DFT results

| Crystal | Symmetry | Case | Theory | Remark | Result |
|---|---|---|---|---|---|
| bare TiN(100) slab | - | reaction [C5H7O2]* + Mo(NtBu)2(NMe2)2 → NMe2* + [C5H7O2]Mo(NtBu)2(NMe2)* (Mo(NtBu)2(NMe2)2 = bis(tert-butylimido)bis(dimethylamido)molybdenum) at a full inhibitor layer of acetylacetone (enol) (bound by Hacac → C5H7O2* + ½ H2; 3.4 per nm²), less one molecule per cell,, 1.78 nm² cell | r2SCAN+rVV10 | not checked against measurements; other bonds change too | ΔE<sub>r</sub> for forming the adsorbed products from the non-interacting reactants 0.34 eV |
| gas-phase electron-impact dissociative ionization Rh(allyl) + e⁻ → allyl⁺ + Rh + 2e⁻ | - | - | r2SCAN-D4//ωB97X-D3(BJ) | not checked against measurements; a ground state's spin is unsure; an atom's spin-orbit lowering may be too small | thermodynamic threshold energy at 0 K 11.30 eV |
| gas-phase dissociation nPrOH → C2H5 + CH2OH | - | parent molecule: 1-propanol | ωB97M-V//ωB97X-D3(BJ) | not checked against measurements | D_0 3.61 eV |
| B-doped layered hexagonal GaN (16.7% of cation sites, layers held flat) | - | stress-free, one quasi-random Ga40B8N48 cell | r2SCAN+rVV10 | - | cell volume normalized per cation site 21.76 Å³; c-to-a ratio 1.653 |
| gas-phase dissociative ionization e⁻ + W(NMe2) → W⁺ + NMe2 + 2 e⁻ | - | - | r2SCAN-D4//ωB97X-D3(BJ) | not checked against measurements | thermodynamic threshold energy at 0 K 10.93 eV |
| the gas-phase dissociative ionization e⁻ + CF3SH → CF3 + SH⁺ + 2 e⁻ | - | parent molecule: trifluoromethanethiol | CCSD(T)//ωB97X-D3(BJ) | not checked against measurements | thermodynamic threshold energy at 0 K 13.62 eV |
| amorphous SiO<sub>2</sub> after drying, with exposed, strained Si and a free OH coverage of 1.4 per nm² | - | reaction BCl3 → BCl2* + Cl*, 1.45 nm² cell, gas at 10 Pa | transition-state theory on optB88-vdW//r2SCAN+rVV10 | r2SCAN+rVV10 missed its lab check on sticking probabilities; one patch of a glass that a learned potential made; the product can fall back, so it assumes a further step that takes 1 s; the slab has a lower form | log10 of the site-normalised net rate (s⁻¹) at 150 °C, parallel reactions not considered 3.0; log10 of the site-normalised net rate (s⁻¹) at 250 °C, parallel reactions not considered 2.5; log10 of the site-normalised net rate (s⁻¹) at 350 °C, parallel reactions not considered 1.5; log10 of the site-normalised net rate (s⁻¹) at 450 °C, parallel reactions not considered -0.4 |
| a-Al<sub>2</sub>O<sub>3</sub> (7.2 OH/nm²) | - | reaction MoOF4 → MoOF3* + F* at a full inhibitor layer of acetic acid (bound by AcOH + OH* → C2H3O2* + H2O; 5.4 per nm²), 1.11 nm² cell, gas at 10 Pa | transition-state theory on r2SCAN+rVV10 | not checked against measurements; an unconfirmed saddle; one patch of a glass that a learned potential made; the reference layer relaxed to a lower form; the slab has a lower form; with estimated vibrations | log10 of the first-order pre-exponential factor for reaction of the adsorbed species in s⁻¹ at 400 °C 13.2 |
| CHCHCHC adsorbed on Cu(111) | - | - | RPBE//rev-vdW-DF2 | the same calculation in rev-vdW-DF2 missed its lab check | formation energy w.r.t. CH<sub>4</sub>(g) + H<sub>2</sub>(g) 7.59 eV |
| Si–H bond cleavage in SiF<sub>3</sub>-H by HF in aqueous solution | - | 3 further explicit waters, etchant at 1 mol/L, associative path | ωB97M-V/C-PCM//B3LYP-D4 | this method missed its lab check | Gibbs free energy of association of the separated reactants into the reactant complex at 25 °C 29.2 kJ mol⁻¹; Gibbs free energy at 25 °C of adduct intermediate Int1 referenced to the infinitely separated reactants 14.0 kJ mol⁻¹; Gibbs energy at 25 °C of the second transition state, where the silicon–oxygen bond forms, referenced to infinitely separated reactants 46.5 kJ mol⁻¹; ΔG of the second intermediate vs. separated reactants (adduct, 25 °C) 37.4 kJ mol⁻¹; Gibbs energy of the third transition state relative to the separated reactants (Si-H breaks and H transfer, 25 °C) 60.7 kJ/mol; Gibbs energy ΔG of the post-reactive complex relative to the reactants at infinite separation (25 °C) -73.2 kJ mol⁻¹ |
| amorphous InGaZnO<sub>4</sub> with a low mass density of 5.24 g cm⁻³ | - | Zn atom (neighbours O at 1.86, 1.96 and 1.98 Å; nearest metal Zn at 2.87 Å; 2.13 Å from the defect) at an O vacancy (charge +1; the missing O was bonded to 1 In, 1 Ga and 1 Zn; nearest metals In at 1.8 Å, Zn at 2.1 Å, Ga at 2.8 Å, In at 3.0 Å and Ga at 3.3 Å) | HSE06 on r2SCAN geometries | a learned potential made the glass; this form is never the stable one in HSE06 | site-projected s spin magnetisation (PAW sphere) 0.002 electrons; atomic p spin population (PAW sphere) 0.005 electrons; net spin of d character in the atom's projector augmented-wave sphere 0.005 electrons |
| amorphous In-Ga-Zn-O (In:Ga:Zn = 2:1:1) | - | O atom (bonded to 2 Ga and 1 Zn; 2.34 Å from the defect) at an O vacancy (charge +2; the missing O was bonded to 2 In and 2 Zn; nearest metals Zn at 1.8 Å, Zn at 2.1 Å, In at 2.3 Å, In at 2.7 Å and Ga at 3.3 Å) | DFT-r2SCAN | not checked against measurements; a learned potential made the glass; includes a lasting rearrangement of the glass; without the cell's charged background, about 0.2 eV higher per unit of positive charge; with the core hole its sign may differ | initial-state oxygen 1s core-electron binding energy minus its mean value in the film without defects 0.28 eV; initial-state O 1s core-level binding energy shift relative to the same atom in the defect-free structure 0.21 eV |
| the reaction Al(acac)(CH3)2* → Al(CH3)2* + acac* on Mo(111) | - | acac: acetylacetonate | harmonic transition-state theory on r2SCAN+rVV10//rev-vdW-DF2 | the same calculation in rev-vdW-DF2 missed its lab check on barriers; the barrier may be far too high, as the path may not begin at the reactant's lowest pose | log10(k<sub>f</sub>/s⁻¹) at 200 °C 7.7; log10(k<sub>f</sub>/s⁻¹) at 300 °C 8.6; log10(k<sub>f</sub>/s⁻¹) at 400 °C 9.2; log10 of the reverse reaction rate per site in s⁻¹ at unit coverages and 300 °C 4.3; log10 γ at 300 °C, γ = reaction probability per gas-surface collision 0.0 |
| gaseous Ta(NtBu)H3 | - | name: (tert-butylimido)trihydridotantalum | PBE0-D3(BJ)//ωB97X-D3(BJ) | not checked against measurements | VIE 9.37 eV; adiabatic ionisation energy to the rearranged cation 7.98 eV; E(neutral) − E(anion) with both at the neutral equilibrium geometry 0.48 eV; electron affinity (adiabatic) 0.73 eV; VDE (anion) 1.09 eV |
| Si(100)-(2×1), with one Cl on each dimer atom | - | etch step (*Si)2(*SiCl)Si• + SF6(g) → (*Si)2(*SiCl)SiF + SF5(g) (the dangling bond taking F from SF6), 1.18 nm² cell | r2SCAN+rVV10 | - | Si-F distance at the transition state (a bond that the reaction forms) 2.21 Å; fluorine–sulfur separation in the transition state for the bond that breaks 1.79 angstrom; lower bound on the magnitude of the TS imaginary frequency 512 cm-1 |
| amorphous indium-gallium oxide (1:5 In:Ga) | - | O atom (bonded to 2 In and 2 Ga at 1.84 to 2.64 Å), defect-free, quenched sample 2 | r2SCAN with semicore states | such values missed their lab check; a learned potential made the glass; the sign means little, as η is near 1 | nuclear quadrupole coupling constant C_Q of ¹⁷O -2.92 MHz |
| the aqueous cleavage of the Si-N bond of Si(OSiH3)(NH2)2-NHSiH3 (a cluster model of silicon oxynitride) by water (helped by H3PO4) | - | 3 further explicit waters, etchant at 1 mol/L, an alternative to the lowest path found, associative path | LC-ωPBE-D3(BJ)/SMD//B3LYP-D4 | this method missed its lab check; ωB97M-V's Si-N barriers are far below those from measured etch rates | largest free energy barrier at 25 °C measured from the reactants or any preceding minimum 100.1 kJ mol⁻¹ |
| 2×1-reconstructed Si(001) with rebonded SB steps and no spectator adsorbates | - | reaction CH3* + H* → CH4(g) (recombinative desorption) at the two atoms of the upper terrace's last dimer (Ge-CH3 and Ge-H), 4.73 nm² cell | HSE06-D3(BJ)//r2SCAN+rVV10 | r2SCAN+rVV10 missed its lab check on barriers; a higher saddle may lie on the way; other bonds change too; the steps were kept buckled, though a level form with spins is lower in some methods; the surface rearranged as it relaxed | barrier height 2.24 eV |
| ZrO2 | P42/nmc | interstitial Fe | DFT-r2SCAN | - | nearest-neighbor Fe-O distance (charge state +6) 1.77 angstrom; nearest-neighbor Fe-O distance (charge state +4) 1.79 angstrom; nearest-neighbor Fe-O distance (charge state 0) 2.06 angstrom |
| N dopant at the O site of amorphous In-Zn-O with cation ratio In:Zn = 1:2 | - | at an O site originally bonded to Zn at 1.86 Å, Zn at 1.90 Å, Zn at 1.90 Å | DFT-r2SCAN | a learned potential made the glass; not checked against measurements, and a related check on crystals missed; a single hole may be bound too weakly; one site in one model | donor level (+1/0) below E<sub>c</sub> 0.42 eV; acceptor level (0/−1) below E<sub>c</sub> 0.05 eV; donor level (+1/0) above E<sub>v</sub> 0.69 eV; acceptor level (0/−1) above E<sub>v</sub> 1.06 eV |
| MoO(HCl)(NH<sub>2</sub>)* → MoO(NH<sub>2</sub>)* + HCl* on the Mo/N-terminated β-Mo<sub>2</sub>N(001) surface | - | - | rev-vdW-DF2 | this method missed its lab check; only an estimate, as no saddle converged; the top lies below the separated reactants or products | transition-state energy relative to the adsorbed reactant -0.01 eV |
| the reaction CH2CHCH* → CHCHCH* + H* on Al-terminated RuAl(100) | - | - | r2SCAN+rVV10//rev-vdW-DF2 | the same calculation in rev-vdW-DF2 missed its lab check | transition-state energy relative to the adsorbed reactant 1.52 eV |
| amorphous In-Ga-Zn-O (In:Ga:Zn = 1:3:6) | - | In atom (neighbours O at 2.00, 2.09, 2.19, 2.22 and 2.25 Å; nearest metal Zn at 3.02 Å; 3.99 Å from the defect) at interstitial H (charge 0; as H on metal; nearest metals Zn at 1.8 Å, Zn at 1.8 Å, Zn at 2.1 Å, Zn at 2.4 Å and Ga at 3.0 Å) | HSE06 on r2SCAN geometries | a learned potential made the glass; the structure isn't a minimum in HSE06; this form is never the stable one in HSE06 | site-projected s spin magnetisation (PAW sphere) -0.002 electrons; atomic p spin population (PAW sphere) -0.001 electrons; net spin of d character in the atom's projector augmented-wave sphere 0.001 electrons |
| HfCl4 adsorbed on β-Si3N4(10-10) with 4.5 NH2 and 4.5 NH per nm² | - | coverage 0.76 per nm², intact | RPA@PBEsol//r2SCAN+rVV10 | not checked against measurements | ΔE<sub>ads</sub> (negative means binding) -1.99 eV |